{"compound": "bare wurtzite ZnO(10-10)", "system": "F atom (bonded to Mo; F-Mo 1.83 Å; one of 2 alike) of intact adsorbed MoF6, coverage 0.75 per nm²", "method": "r2SCAN ΔSCF on r2SCAN+rVV10 geometries", "remark": "not checked against measurements; at best metastable, as a reacted form is lower; a bond of the surface opens", "ΔBE_initial(F 1s) vs. F bonded to Mo in MoF6(g) [eV]": -1.23}
{"compound": "hydroxylated anatase TiO2(001), with 4.7 terminal OH per nm²", "system": "F atom (bonded to Cl, and to Ti of the surface) of intact adsorbed ClF3, coverage 0.78 per nm²", "method": "r2SCAN ΔSCF on r2SCAN+rVV10 geometries", "remark": "not checked against measurements; the real surface's full reconstruction is left out; partly dissociated, with a bond stretched by over 18%", "ΔBE_i(F 1s) vs. gas-phase ClF3 (F bonded to Cl), mean over 3 such atoms [eV]": 1.10}
{"compound": "β-Si3N4(0001) surface with 6.0 NH2 and 6.0 NH groups per nm²", "system": "F atom (bonded to N of the surface) of reacted ClF3 (split into ClF2 (with no bond to the surface) and F (on N)), coverage 0.67 per nm²", "method": "r2SCAN ΔSCF on r2SCAN+rVV10 geometries", "remark": "not checked against measurements; other products may be lower", "ΔBE_i(F 1s) vs. gas-phase ClF3 (F bonded to Cl), mean over 3 such atoms [eV]": -0.66}